Within RPBE//rev-vdW-DF2, the reaction PF3* → PF2* + F* on Co/Si-terminated CoSi2(110) (remark: not checked against measurements) is found to have a reaction energy with each species adsorbed separately of 0.13 eV.
Within rev-vdW-DF2 on r2SCAN+rVV10 geometries, the reaction Al-O + CH3OH → Al-OCH3 + H-O of one molecule with one Al-O bond in non-crystalline LaAlO3 (single representative site, bond length 1.75 Å, nearest neighbors 4 O for the attacked Al and 2 Al and 2 La for the leaving O, whose other bonds lie at 85°, 121° and 126° to the breaking bond) (remark: the same calculation in r2SCAN+rVV10 missed its lab check on reaction energies; a learned potential made the glass; other bonds change too; the search is unsure in glasses with a metal; the attacked bond doesn't fully break) is found to have an overall reaction energy from the free gas molecule and guest-free glass to the product (negative if downhill) of 2.24 eV.
the surface reaction SiH4(a) → SiH3(a) + H(a) on the Si termination of Mo3Si(110) in the presence of 17.7 preadsorbed Si atoms per nm² (in-plane cell area 1.35 nm²) was studied in rev-vdW-DF2 (remark: not checked against measurements; the surface itself rearranges; the layer rearranges into a lower form than its reference; the search may have missed a lower arrangement of the layer), where its reaction energy with each species adsorbed separately equals -0.56 eV.
Within RPBE//r2SCAN+rVV10, the reaction CH3* + H* → CH4(g) (recombinative desorption) at two top atoms that face each other across a trough (In-CH3 and Sb-H) on otherwise clean InSb(110) surface (A = 1.80 nm² per surface cell) (remark: not checked against measurements) is found to have a reaction energy including product desorption of -1.41 eV, an energy change of reaction up to the adsorbed products of -1.29 eV and a desorption energy of the gaseous product of -0.12 eV.
Within r2SCAN+rVV10, the reaction Zr-O + HCl → Zr-Cl + H-O of one molecule with one Zr-O bond in non-crystalline Zr2Al2O7 (at a representative 2.18 Å Zr–O bond, with the attacked Zr coordinated by 7 O, and the leaving O by 1 Al and 3 Zr at 99°, 99° and 131° to that bond) (remark: this method missed its lab check on reaction energies; a learned potential made the glass; other bonds change too; the search is unsure in glasses with a metal; the molecule falls apart with no barrier; the attacked bond doesn't fully break; includes a lasting rearrangement of the glass) is found to have an overall reaction energy from the free gas molecule and guest-free glass to the product (negative if downhill) of 2.03 eV.
the surface step Si3H8* + Br* → SiH3SiH2SiH2* + HBr* on the Si-terminated (112) surface of tetragonal WSi2 with 6.4 pre-adsorbed Br per nm² (in-plane cell area 1.24 nm²) was studied in rev-vdW-DF2 (remark: not checked against measurements; the surface itself rearranges; the layer rearranges into a higher form than its reference, and a lower one may exist; the layer rearranges into a lower form than its reference; the layer has a lower arrangement that the search missed), where its reaction energy with each species adsorbed separately equals 1.37 eV.
Within rev-vdW-DF2//r2SCAN+rVV10, the etch step (*Si)3SiCl + F(g) → Si-F-Si, with the radical bridging the two atoms whose bond has parted (F• breaking the Si-Si back bond) on Si(111) with one Cl bonded to every outermost Si atom (surface area of 1.15 nm² per cell) (remark: not checked against measurements; its electronic state is in doubt) is found to have a ΔE from the separated reactants to the product of -2.62 eV.
the reaction Al(N(CH3)2)(Cp)* → Al(N(CH3)2)* + (Cp)* on Al-terminated D023-ZrAl3(110) was studied in rev-vdW-DF2 (remark: this method puts whole depositions too far uphill), where its reaction energy with each species adsorbed separately equals 0.43 eV.